First-principles data

With B3LYP-D4/C-PCM, we obtain for the first transition state in the aqueous oxidation of the Ge-Si bond of Ge(SiH3)F2-SiH3 (a cluster model of SiGe) by H2O2 (3 further explicit waters, etchant at 1 mol/L, multistep oxidation; at this point: Si-O forms, Ge-Si breaks and H transfer) a d(Ge–Si) for the bond to the leaving group of 2.845 angstrom and an absolute value of the imaginary frequency of 412 cm⁻¹.
With B2GP-PLYP-D3(BJ)//ωB97X-D3(BJ), we obtain for gaseous AlCl3(NCMe) (name: (acetonitrile)trichloroaluminium) (remark: not checked against measurements) a vertical IE of 10.47 eV, an adiabatic ionisation potential (AIP) of 9.88 eV, a VEA of 0.13 eV, an electron affinity E(optimized neutral) − E(optimized anion) of 1.18 eV and a negative-ion vertical detachment energy of 2.79 eV.
With LDA, we obtain for zinc-blende-type AlN alloyed with Yb at a cation fraction of 16.7% (fully relaxed Al40Yb8N48 supercell, one special quasi-random structure) (remark: not checked against measurements) an energy relative to the wurtzite phase of 75.0 meV per formula unit.
Calculations on O solute at the Rh(111)∥bcc-Ta(110) CSL interface (lowest-energy site, 1 solute per 0.75 nm², 6:5 coincidence of surface cells, 19.5° rotation, Ta strained -0.4% and -2.4%) with r2SCAN (remark: an idealized interface, with no sites tried inside the Ta) yield a r_min(O–Ta) measured from the solute of 2.02 angstrom, an atoms-in-molecules (AIM) charge of the O solute atom of -1.39 e and a V_Vor(O solute) of 10.9 Å³.
Calculations on Si in place of one Mo atom 0.7 Å below the Mo(111) surface with rev-vdW-DF2 (remark: this method missed its lab check on pure metals) yield a formation energy of substitutional Si on the Mo site (referenced to the elemental solids) of -1.14 eV and a segregation energy ΔE_seg referenced to a like site 5.2 Å beneath the surface (negative values favour this site) of -1.05 eV.
Calculations on the Te_O defect in m-ZrO2 (4-fold Zr-coordinated O site, mean distance 2.21 Å, total magnetic moment 0 μB for q = +4 and 1 μB for q = +3) with HISS (remark: it has rearranged away from the named sites; one charge is never the lowest (negative U); an unsure charge correction; such values missed their lab check) yield a vertical luminescence energy for conduction-band electron capture, initial defect charge +4 of 1.04 eV and a vertical electron photoionization energy of the defect in charge state +3 of 4.14 eV.
With r2SCAN, we obtain for a near-interfacial V_Si center in a SiO2-on-Si(110) stack (6.7 Å on the Si side of interface 1, site bonded to 4 Si atoms) (remark: one site in one model; a nearby site is lower; a lower state of another sort isn't counted; the same calculation in HSE06 missed its lab check) a U_eff (q = +1) of 0.40 eV, a U_eff (q = -1) of 0.19 eV and a U_eff (q = -2) of 0.73 eV.
With r2SCAN with spin–orbit coupling + Boltzmann transport with a constant mean free path, we obtain for orthorhombic NiYGe3 [#65] (r2SCAN-relaxed structure, a < c < b) (remark: the same calculation in r2SCAN missed its lab check; so anisotropic that a polycrystal's value can lie far from the mean) a Hall carrier density at 295 K from the absolute value of the average Hall coefficient of 11.1 ×10²² cm⁻³ and a ratio of Hall mobility to mean free path (in nm) at 295 K of 0.264 cm²/(V s).
Calculations on CH2N(a) → HCN(a) + H(a) on IrAl(110)-Al/Ir with harmonic transition-state theory on r2SCAN+rVV10//rev-vdW-DF2 (remark: the same calculation in rev-vdW-DF2 missed its lab check on barriers) yield a 200 °C forward rate constant, log10(k/s⁻¹) of 1.7, a 300 °C forward rate constant, log10(k/s⁻¹) of 3.8, a 400 °C forward rate constant, log10(k/s⁻¹) of 5.2 and a log10 of the reverse rate coefficient in s⁻¹ per surface site at 300 °C, for unit coverages of the reacting species of 2.9.
Calculations on H_i–O_i in bixbyite In2O3 [#206] (ground-state configuration in each charge state) with HSE06 (remark: the pair may not be bound; the supercell may bias an open shell's anisotropy; not checked against measurements) yield a lower bound over defect orientations of the formation energy change per unit tensile biaxial strain in the (001) plane, charge +2, Fermi level at VBM of -188 meV/%, a biaxial strain coefficient of the defect formation energy ((001) plane, tensile positive), highest value over all orientations, charge state +2, Fermi energy at the valence-band edge of -136 meV/%, a dE_f/dε for uniaxial stress ∥ [110] (ε > 0 in tension, q = +2, E_F = E_VBM, min. over orientations) of -100 meV/% and a maximum strain derivative of the defect formation energy over orientations, uniaxial tension along [110], charge state +2, Fermi level at the VBM of -18 meV/%.
With HSE06-D3(BJ)//r2SCAN+rVV10, we obtain for the reaction Y* + F* + Ga(NMe2)3(g) → Y(NMe2)* + GaF(NMe2)2(g) at a top Y atom (originally bonded to 8 F) on YF3(010) (1.66 nm² cell) (remark: not checked against measurements) an energy of reaction for ligand uptake of 0.67 eV.
Calculations on one CO molecule in non-crystalline SiBCN with 8 atom % H (represented by Si28B24N54C8H10) (at the minimum-energy site of one simulation cell, centre 3.14 Å from the closest atom of the guest-free glass, closest contact O···H = 2.79 Å) with r2SCAN+rVV10 (remark: not checked against measurements; the glass is a bond-switching model; for the intact gas, which may also react with the glass) yield an E_sol (vs. free gas, < 0 if bound) of -0.43 eV and a ZPE correction to the solution energy of 0.03 eV.
Calculations on the wet chemical oxidation of the Ge-Si bond in SiGe (cluster model Ge(SiH3)(OH)2-SiH3) by aqueous H2O2 (with 3 extra water molecules treated explicitly, 1 mol L⁻¹ etchant, oxidation via a multistep mechanism) with ωB97M-V/C-PCM//B3LYP-D4 (remark: this method missed its lab check; ωB97M-V's barriers for Ge and SiGe are far above those from measured etch rates) yield a free energy of activation ΔG_act (25 °C, max. rise from reactants or any prior minimum) of 86.0 kJ/mol and a per-bond log10 TST rate (rate in s⁻¹) for 1 M etchant at T = 25 °C of -2.3.
Calculations on an O-vacancy defect near the Al2O3–In0.5Ga0.5As(001) (cation-terminated) interface (2.0 Å into the amorphous Al2O3 from interface 1, the upper cation-terminated (001) face of In0.5Ga0.5As against Al2O3, total charge +1, reaction: H in the O vacancy → the vacancy + H on a nearby anion) with HISS (remark: one path at one site in one model; the reactants have a lower arrangement; the products have a lower arrangement; not checked against measurements) yield an energy of the final state relative to the initial state of 0.41 eV.
Calculations on H transfer from adsorbed SiH2F2 to the Ni/Si-terminated NiSi(010) surface (unit cell with b < a < c) to give SiHF2* and H* with optB88-vdW//rev-vdW-DF2 (remark: the same calculation in rev-vdW-DF2 missed its lab check) yield a forward barrier E_a,fwd, referenced to the adsorbed reactant of 0.16 eV and an energy of the activated complex relative to the reactant in the gas phase of -0.56 eV.
Calculations on the band of the torsion of SiH bonded to Ge (mixed with the bend of H bonded to two Si; one mode per cell) at the reacting site after the step SiH3* → SiH* + H2(g) (at two bonded surface atoms (Ge-SiH3 and Ge-H)) on otherwise H-terminated Si(110) (A_cell = 1.3 nm²) with PBEsol (remark: the product may have lower forms) yield a harmonic wavenumber of 489 cm⁻¹.
With r2SCAN, we obtain for wurtzite AlN with Gd on 33.3% of the cation sites ((0001) film at 0% biaxial strain, one quasi-random Al32Gd16N48 cell) (remark: the same calculation in r2SCAN+rVV10 missed its lab check) a high-frequency dielectric constant perpendicular to the c axis of 5.40 and an electronic contribution-only relative permittivity ε_∞,33, 3 ∥ c of 5.44.
With rev-vdW-DF2, we obtain for the dissociation step *CCCHCCHCC → *CCHCCHCC + *C on the (10-15) facet of Ru (remark: this method missed its lab check; the barrier may be too low, as DFT didn't follow the whole path) a forward barrier E_a,fwd, referenced to the adsorbed reactant of 1.23 eV.
With r2SCAN, we obtain for SrTiO3 [Pm-3m] (cubic perovskite structure, in shear on (001) along [100], other stresses relaxed) (remark: in r2SCAN the structure is unstable, or nearly so, even before it's strained) a true shear stress at a shear strain of 1.4% of 1.72 GPa, a true shear stress at a shear strain of 3.5% of 4.30 GPa, a true shear stress at a shear strain of 7% of 8.63 GPa, a true shear stress at a shear strain of 10.5% of 13.0 GPa, a true shear stress at a shear strain of 14% of 17.5 GPa and a true shear stress at a shear strain of 17.5% of 21.8 GPa.
Calculations on the gas-phase dissociative ionization e⁻ + ZrCl4(NHMe2) → ZrCl4 + HNMe2⁺ + 2 e⁻ with ωB97M-V//ωB97X-D3(BJ) (remark: not checked against measurements) yield a thermochemical threshold at 0 K of 9.30 eV.
With RPBE//rev-vdW-DF2, we obtain for *OSiO → *SiO + *O on NiSi2(111) (Si-terminated) a forward barrier E_a,fwd, referenced to the adsorbed reactant of 1.91 eV.
With r2SCAN ΔSCF on r2SCAN+rVV10 geometries, we obtain for an N atom (in C8H26N4Sn; bonded to H, 2 C and Sn) of reacted Sn(NMe2)4 (turned into C8H26N4Sn (with H2 from the slab, on O)) on OH-terminated α-quartz SiO2(0001) with 9.7 OH nm⁻² as geminal silanols (surface coverage 0.70 nm⁻²) (remark: not checked against measurements; other products may be lower) a N 1s binding energy shift with respect to N bound to 2 C and one Sn in gas-phase TDMASn of 2.89 eV, an initial-state shift ΔE_init(N 1s) relative to N bonded to 2 C and Sn in a free Sn(NMe2)4 molecule of 3.22 eV and a final-state (screening) part of the N 1s shift (relative to N bonded to 2 C and Sn in gaseous Sn(NMe2)4) of -0.33 eV.
With optB88-vdW//rev-vdW-DF2, we obtain for Co(EtCp)2 adsorbed on Al/Co-terminated CoAl(110) precovered with 1.9 CH3CH(CH2)CH3 per nm² (lateral cell area: 1.6 nm²) (remark: the same calculation in rev-vdW-DF2 missed its lab check on clean surfaces; the program warned about an electronic state) an adsorption energy E_ads (negative = bound) of -1.61 eV and a change in adsorbate binding energy from the clean surface (positive = weakened, negative = strengthened) of 0.04 eV.
With HSE06, we obtain for Zn substituting for B in Al7BN8 [Cm] (ordered alloy) (remark: not checked against measurements) a photoluminescence linewidth at 300 K for recombination of a conduction-band electron with the defect in charge state 0 of 0.55 eV.
With HSE06 on r2SCAN+rVV10 geometries, we obtain for Pca2₁ HfO2 with 9.38% Ba on cation sites, compensated by vacancies on 4.69% of O sites (no applied stress, one quasirandom Hf29Ba3O61 supercell, single-domain homogeneous reversal, Pbcm-mediated, O crossing from one side of the cation planes to the other) (remark: a more distorted form of the stress-free polar phase is lower; includes an atom's hop to another site) a calculated VBM–CBM gap (at the transition state) of 4.9 eV.
With rev-vdW-DF2, we obtain for the band of the N-H stretch of hydrogen-bonded NH2 bonded to two Si (the lower in wavenumber of 2 such; one mode per cell) at the reacting site before the step N-MoF5* + N2H4 → N-MoF4(NHNH2)* + HF (earlier: MoF6 binds at N-H and loses F as HF; one surface proton had also moved) on β-Si3N4(0001) with 6.0 NH2 and 6.0 NH per nm² (1.5 nm² cell) (remark: such values missed their lab check in r2SCAN+rVV10) a harmonic wavenumber of 2792 cm⁻¹.
Calculations on oxygen vacancy near the interface of (0001)-oriented Al0.25Ga0.75N with Al2O3 (a-Al2O3/Al0.25Ga0.75N(000-1) N-face, interface 2, 3.9 Å into the a-Al2O3, site bonded to 4 Al) with TASK (remark: one site in one model; shallow levels aren't counted; a lower structure may be missing) yield a charge state with minimum formation energy at the Al0.25Ga0.75N VBM of 2 e and a thermodynamically stable charge state at E_F = E_CBM in Al0.25Ga0.75N of 0.00 e.
With PBEsol (partly with r2SCAN force constants) + T-matrix and Boltzmann transport, we obtain for the Be_Si defect in 3C-SiC (charge state -2, free-carrier scattering neglected, defect concentration 1 × 10²⁰ cm⁻³) (remark: the same calculation in r2SCAN missed its lab check on dopants that give free carriers; the defect's scattering is probably a little low; the change in the bonds probably reaches beyond the atoms calculated) a mean inverse phonon lifetime at 2 THz from defect-induced force-constant changes alone of 0.028 ns⁻¹, a mean inverse phonon lifetime at 3 THz from defect-induced force-constant changes alone of 0.16 ns⁻¹, a mean inverse phonon lifetime at 4 THz from defect-induced force-constant changes alone of 0.64 ns⁻¹, a mean inverse phonon lifetime at 6 THz from defect-induced force-constant changes alone of 6.4 ns⁻¹, a mean inverse phonon lifetime at 8 THz from defect-induced force-constant changes alone of 54 ns⁻¹ and a mean inverse phonon lifetime at 12 THz from defect-induced force-constant changes alone of 88 ns⁻¹.
Calculations on Y on Ge's site in alpha-GeTe [R3m] (with the pure elements as reservoirs) with r2SCAN+rVV10 with HSE06 band edges (remark: not checked against measurements) yield a defect formation energy E^f for a mid-gap Fermi level of -3.04 eV and an equilibrium charge state for a mid-gap Fermi level of 1 e.
Calculations on Hf0.5Zr0.5O2:Ce (Pca2₁, Ce on 12.5% of cation sites) ((111)-oriented film, ε = +2% (biaxial), one Hf14Zr14Ce4O64 special quasirandom structure, monodomain, x1 along the long cell axis, x3 along P referenced to fluorite) with PBEsol (remark: not checked against measurements) yield an elastic stiffness coefficient c11 (Voigt notation) of 283 GPa, an elastic stiffness coefficient c22 (Voigt notation) of 355 GPa, an elastic stiffness coefficient c33 (Voigt notation) of 353 GPa, an elastic stiffness coefficient c23 (Voigt notation) of 119 GPa, an elastic stiffness coefficient c13 (Voigt notation) of 88 GPa and an elastic stiffness coefficient c12 (Voigt notation) of 109 GPa.
Calculations on interstitial O in amorphous In-Ga-Zn-O with an In:Ga:Zn atomic ratio of 4:1:1 (Fermi level at the conduction band edge, relative to ½O2) with DD-PBE0 (remark: a learned potential made the glass; not checked against measurements, and a related check on crystals missed) yield a standard deviation of the defect formation energy across sites (q = 0) of 0.27 eV and a standard deviation of the defect formation energy across sites (q = -2) of 0.39 eV.
With LAK on r2SCAN geometries, we obtain for an O atom (bonded to 1 In and 3 Zn; 3.57 Å from the defect) at an O vacancy (charge 0; the missing O was bonded to 1 In, 1 Ga and 2 Zn; nearest metals Ga at 1.7 Å, Zn at 1.7 Å, In at 1.8 Å, Zn at 2.3 Å and In at 3.4 Å) in amorphous indium gallium zinc oxide with an atomic ratio of In:Ga:Zn = 1:1:2 (remark: such values missed their lab check; a learned potential made the glass) an oxygen-17 quadrupolar coupling C_Q of 1.53 MHz.